First-principles data

tetragonal Cs2RbIn9 (I-4m2) by r2SCAN shifted to the HSE06 gap -> calculated onset above band gap 0.15 eV, onset of direct absorption at 10 per μm 0.61 eV, direct absorption at 589 nm 91 per μm, efficiency of an ideal solar cell 0.5 μm thick by direct absorption 3.2 %
C13H12Cl2FeN3O3 (P-1) by r2SCAN+rVV10 -> formation energy -0.3 eV per atom
trigonal ScMg2Zn3 (P-3m1) by r²SCAN -> bulk modulus 67 GPa
rhombohedral Ba2Pd6SbAs (R-3m), 121Sb Mössbauer spectrum by r²SCAN -> isomer shift against InSb (Sb) 2.76 mm/s, quadrupole coupling (Sb) 4.03 mm/s, field gradient Vzz (Sb) -9.19 ×10²¹ V/m², field gradient's asymmetry (Sb) 0.00
orthorhombic FrTl4Cl5 (Immm) by r2SCAN + spin-orbit coupling -> valence spin splitting 0.00 meV, valence spin splitting coefficient α 0.00 eV Å, conduction spin splitting 0.00 meV, conduction spin splitting coefficient α 0.00 eV Å
tetragonal CeAsO4 (cerium arsenate) (I4_1/amd) by r2SCAN+U shifted to the HSE06 gap -> refractive index at 589 nm (across c) 1.78, refractive index at 589 nm (along c) 1.85 [experiment: CeAsO4 (gasparite, monazite type, P21/c): refractive index 1.81 (at 589 nm, least principal value, natural mineral), refractive index 1.92 (at 589 nm, greatest principal value, natural mineral)]
BaAu2SnGe (P4/nmm) by r²SCAN -> unscreened plasma energy of free electrons 4.71 eV, least unscreened plasma energy over polarisations 2.78 eV, lowest plasmon 11.15 eV, plasmonic quality −ε1/ε2 at 633 nm 0.28, sunlight absorbed by an opaque piece 39 %, daylight through a 10 nm film 32 %
Ca8PdAg2 (Cm) by r²SCAN -> resistivity times mean free path along worst axis 33.8 ×10⁻¹⁶ Ω m²